First-principles data

Rb2Hg3Te4 (space group P42/mcm)
functional: r2SCAN+rVV10
bulk modulus B: 20 GPa

SrLa2Se4 (strontium lanthanum selenide) (space group I-42d)
functional: r²SCAN
bulk modulus B: 58 GPa

Ag2CO3 (space group P21/m)
functional: r2SCAN+rVV10
bulk modulus B: 75 GPa

Ca3Ni7B2 (calcium nickel boride) (space group R-3m)
functional: r²SCAN
bulk modulus B: 114 GPa

CuTe2Cl (space group Pcca)
functional: r2SCAN+rVV10
bulk modulus B: 25 GPa

intermetallic ScHfCu2 (space group Fm-3m)
functional: r²SCAN
bulk modulus B: 118 GPa

EuTa4N5 (europium tantalum nitride) (space group P6_3/mmc)
functional: r²SCAN
bulk modulus B: 293 GPa

LaMgGa (space group Imma), no spin
functional: r²SCAN
bulk modulus B: 54 GPa

intermetallic Gd2Cu7 (space group Cmcm)
functional: GGA-PBE
bulk modulus B: 96 GPa

BaCr2O3I (space group P2_1/m)
functional: r2SCAN+rVV10
bulk modulus B: 44 GPa

Hf4CoNi (space group I422)
functional: r²SCAN
bulk modulus B: 130 GPa

intermetallic K3Au3Bi2 (space group R-3m)
functional: r2SCAN+rVV10
bulk modulus B: 24 GPa

BeAl2C2 (beryllium aluminum carbide) (space group Pnma)
functional: r²SCAN
bulk modulus B: 175 GPa

delta-WC
functional: GGA-PBE
bulk modulus B: 386 GPa
measured: bulk modulus 384 GPa (WC type)

AcThS3 (space group Pnma)
functional: r2SCAN+rVV10
bulk modulus B: 90 GPa

Ac2FeAlO6 (actinium iron aluminum oxide) (space group Fm-3m)
functional: r2SCAN+U
bulk modulus B: 193 GPa

Rb2Zr(BO3)2 (space group R-3m)
functional: r²SCAN
bulk modulus B: 71 GPa

CeBe2C2 (space group Fddd)
functional: GGA-PBE
bulk modulus B: 161 GPa

TbNiGe2 (terbium nickel germanide) (space group Cmcm)
functional: GGA-PBE
bulk modulus B: 100 GPa

YPdC2 (space group Amm2), no spin
functional: r²SCAN
bulk modulus B: 141 GPa

UO3 (uranium oxide) (space group P2/m)
functional: r²SCAN
bulk modulus B: 72 GPa

intermetallic FeCo2Be (space group P4/mmm)
functional: r²SCAN
bulk modulus B: 203 GPa

cotunnite-type SnCl2 (space group Pnma)
functional: r2SCAN+rVV10
bulk modulus B: 21 GPa
measured: bulk modulus 31 GPa

AlReO4 (aluminum rhenium oxide) (space group C2/m)
functional: r²SCAN
bulk modulus B: 264 GPa